the reactant complex of the gas-phase ligand exchange Pt(MeCp)(CH3)3 + AlCl3 → Pt(MeCp)(CH3)2Cl + Al(CH3)Cl2 (multiplicity = 1) was studied in ωB97X-D3(BJ), where its Pt-C bond length (bond that breaks during the reaction) equals 2.05 angstrom, its Pt-C Mayer bond order (bond broken by the reaction) equals 0.86, its Al-Cl bond length (bond that breaks during the reaction) equals 2.10 angstrom, its Al-Cl Mayer bond order (bond broken by the reaction) equals 1.15, its d(Pt–Cl) for the bond formed by the reaction equals 4.03 angstrom and its Pt–Cl Mayer BO (bond made in the reaction) equals 0.02. Within ωB97X-D3(BJ), the gas-phase silylation Pt(CH3)3Cp + Si2H6 → Pt(SiH3)(CH3)2Cp + SiH3CH3 is found to have a length of the reacting Pt–C bond in the first reactant of 2.05 angstrom, a Mayer bond order of the reacting Pt-C bond in the first reactant of 0.94, a net charge on the Pt atom in reactant 1 by Hirshfeld partitioning of 0.49 e, a second-reactant Si-Si bond length for the bond that reacts of 2.33 angstrom, an order of the reacting silicon-silicon bond in the second reactant from Mayer analysis of 0.95 and a net atomic charge of the reacting Si in reactant 2 by Hirshfeld partitioning of 0.2 e. Within ωB97X-D3(BJ), gaseous Pt(CO)3⁻ (doublet, anion of: tricarbonylplatinum) is found to have a distance from central Pt to ligand C of 1.907 angstrom and a carbon–platinum–carbon angle of 120 degrees. Within ωB97X-D3(BJ), an intermediate of the gas-phase ligand exchange Pt(CH2CHCH2)2 + AlCl3 → Pt(CH2CHCH2)Cl + Al(CH2CHCH2)Cl2 (singlet, with both the old and the new bonds) is found to have a Pt-C bond length (bond that breaks during the reaction) of 2.20 angstrom, a Pt-C Mayer bond order (bond broken by the reaction) of 0.95, an Al-Cl bond length (bond that breaks during the reaction) of 2.25 angstrom, an Al-Cl Mayer bond order (bond broken by the reaction) of 0.76, a d(Pt–Cl) for the bond formed by the reaction of 2.41 angstrom and a Pt–Cl Mayer BO (bond made in the reaction) of 0.41.